Simulation summary

clean (110) surface of InAs, surface As atom (bonded to 3 In, and to Mo of the adsorbate; 0.4 Å below the adsorbate-free surface's top heavy atom) beside the adsorbed product of the step MoO2Cl2 → MoO2Cl* + Cl*, adsorbed at a surface density of 0.64 × 10¹⁴ per cm² by r²SCAN+rVV10 (remark: the product may have lower forms) => shortest As-In bond distance 2.70 Å, d_max(As–In) 2.82 Å, distance from surface As to the bonded Mo atom of the adsorbate 2.45 Å
monoclinic HfO2(001) after amination, with bridge-bonded NH2 at 3.8 nm⁻² and bridge-bonded OH at 3.8 nm⁻², surface O atom (bonded to 2 Hf, and to Mo of the adsorbate; accepting an H bond from O; 0.3 Å below the adsorbate-free surface's top heavy atom) beside the adsorbed product of the step N-H* + MoO2Cl2 → N-MoO2Cl* + HCl, adsorbed at a surface density of 0.95 × 10¹⁴ per cm² by r²SCAN on r²SCAN+rVV10 geometries (remark: the surface is metastable, as it has a lower form; the product may have lower forms) => Bader charge on O in the ground state -1.26 e, final-state Bader charge of O, including the core-hole charge -0.79 e
a-InZnO (In:Zn = 1:5), In atom (bonded to 6 O; 3.84 Å from the defect) at an O vacancy holding two H (charge 0; as two H on metals; the missing O was bonded to 2 In and 2 Zn; nearest metals Zn at 2.1 Å, Zn at 2.1 Å, In at 2.2 Å, In at 2.8 Å and Zn at 3.2 Å) by HSE06 on r²SCAN geometries (remark: such values missed their lab check, which had only other elements; a learned potential made the glass) => QCC C_Q for In-115 -360 MHz
the reaction CH3N(CH2)CH2* → CH3N(CH)CH2* + H* on Al-terminated NiAl(100) by r²SCAN+rVV10//rev-vdW-DF2 (remark: the same calculation in rev-vdW-DF2 missed its lab check) => E_a from the adsorbed reactant 1.29 eV
bilayer of HfSSe (Se-Hf-S from the bottom) on HfSSe (S-Hf-Se from the bottom) in AbC AcB stacking, stacking listed bottom to top, anions in uppercase by HSE06 on r²SCAN+rVV10 geometries (remark: not checked against measurements) => average electrostatic potential at the top-layer atoms relative to the bottom-layer atoms 47.4 mV
V_As–2H complex near the Al2O3/Ga-terminated GaAs(001) interface, GaAs side, 1.7 Å from interface 1, i.e. the upper (001) face of GaAs with cation termination meeting Al2O3 by TASK (remark: one site in one model; one charge is only metastable; the passivant doesn't stay bonded at the defect; the defect moves or rebonds away from this site; includes a wider rearrangement of the stack; its depth differs with its charge; the same calculation in HSE06 missed its lab check) => E_t − E_v (+3/+1), GaAs -0.79 eV, E_t − E_v (+2/+1), GaAs -2.19 eV
near-interface hydrogen interstitial in Al2O3/4H-SiC(0001), C-face 4H-SiC(000-1)/Al2O3 interface 2, 5.1 Å on the 4H-SiC side, 1 C + 1 Si coordination for charge +1, 3 Si coordination for charge -1 by TASK (remark: one site in one model; a metastable level in HSE06; the same calculation in HSE06 missed its lab check) => position of the +1/0 charge transition level relative to the valence-band maximum of 4H-SiC 2.08 eV, position of the 0/-1 charge transition level relative to the valence-band maximum of 4H-SiC 0.79 eV
hydroxylated monoclinic ZrO2(-111), with 4.5 bridging OH per nm², C atom (bonded to H and 2 C; one of 5 alike) of intact adsorbed PhSH, coverage 0.75 per nm² by PBEsol ΔSCF on r²SCAN+rVV10 geometries (remark: not checked against measurements; at best metastable, as a reacted form is lower) => core-level C 1s binding-energy shift (relative to C bonded to H and 2 C in gaseous PhSH, a mean over 5 such atoms) -0.65 eV
cubic ZrC (Fm-3m), fully relaxed (001)[110] shear deformation by r²SCAN => lowest phonon frequency at 24.5% shear strain (small-supercell wavevectors, translational modes excluded, negative if imaginary) 1.82 THz
additional molybdenum atom in the amorphous Al3O3N matrix, q = 0, mean over supercells by HSE06 on r²SCAN geometries (remark: not checked against measurements; a learned potential made the glass; an electronic state is unsure) => energy barrier to migrate 10 Å from the most stable site 3.45 eV
hexagonal La2O3 (P-3m1), Y_La–O_i, charge +2, on the O site with 4 La at 2.37 to 2.45 Å, atom: Y with 6 O at 2.20 to 2.33 Å, part of the defect by HSE06 ΔSCF on r²SCAN geometries (remark: such values missed their lab check, which had only other elements) => Y 3d core-level binding energy shift relative to substitutional Y on the La site in charge state 0 -0.05 eV
clean (110) surface of GaSb, etch step (*Sb)2(*SbCl)GaCl → the surface without it + GaCl(g) (GaCl leaving; once the site has reacted with 1 Cl2), 1.58 nm² supercell by r²SCAN+rVV10 => zero-point contribution to ΔE_rxn to the separated products -0.05 eV
tetragonal MoSi2 (I4/mmm), (001) cleavage through a layer of substitutional B on Si sites, C11b, B areal density 2.44 atoms/nm², i.e. 1 per 4 primitive cells of the cleavage plane, no net charge, cleavage between layers separated by 1.33 Å, symmetric Si termination by PBEsol on rescaled r²SCAN geometries (remark: not checked against measurements; may be of another magnetic state) => E_seg per B atom (bulk → relaxed cleavage surface, negative values weaken cohesion) -1.02 eV, relative change in relaxed work of separation with respect to the pure crystal -7.6 %, relaxed cleavage energy (sum over both faces) 4.87 J m-2
a-InZnO (In:Zn = 5:1), O atom (bonded to 3 In and 1 Zn; 2.97 Å from the defect) at an O vacancy (charge +2; the missing O was bonded to 4 In; nearest metals In at 1.8 Å, In at 2.4 Å, In at 2.9 Å, In at 3.0 Å and Zn at 3.2 Å) by HSE06 on r²SCAN geometries (remark: such values missed their lab check; a learned potential made the glass) => oxygen-17 quadrupolar coupling C_Q -2.94 MHz
cubic CoSi2 (Fm-3m), random distribution of interstitial carbon, 2.9 per 100 lattice sites, begun near sites of Co, with those atoms pushed between the sites instead, atoms at rest, averaged over directions by r²SCAN + Kubo-Greenwood on PBEsol geometries (remark: not checked against measurements) => residual resistivity ρ_0 91.4 micro-ohm cm, ratio of residual resistivity ρ_0 to defect content 32 μΩ cm per % of sites
AlI3 on Al/Rh-terminated RhAl(110) with 15.8 preadsorbed Rh atoms per nm², supercell area of 1.01 nm² by RPBE//rev-vdW-DF2 (remark: the same calculation in rev-vdW-DF2 missed its lab check on clean surfaces; the surface itself rearranges; a bond is so stretched that an adsorbate may be little more than its pieces; an adsorbed state may be short-lived; it may split as it lands; a ligand has nearly left the adsorbed molecule) => chemisorption or physisorption energy (negative if bound) -3.16 eV